DFT results

Al3PAsSb [Cm] / DFT-PBEsol / cell volume per atom: 24.0 Å3/atom
Ba2ZnAu [P3m1] / rSCAN / computed bandgap energy: 0.00 eV
ordered Ga0.75Al0.25P0.25As0.75 [R3m] / DD-r2SCANH / computed bandgap energy: 1.93 eV
ordered InTe0.75S0.25 [Pm] / AM05 (remark: doubtful: it includes the strain energy of another functional's geometry) / formation energy per atom: -0.29 eV per atom